First-principles data

optB88-vdW run on LiBaSr3Bi3O12 in R-3m (remark: doubtful: it includes the strain energy of another functional's geometry) finished: formation energy = -1.93 eV per atom
PET-OMat-S (machine-learned potential) run on GdCoC2 in Cc finished: formation energy = -0.38 eV per atom
PET-OMat-S (machine-learned potential) run on TaNb3Se3S3 in Pm finished: formation energy = -0.92 eV per atom
r2SCAN run on Mg2Sn5 in P4/mbm finished: formation energy = 0.01 eV per atom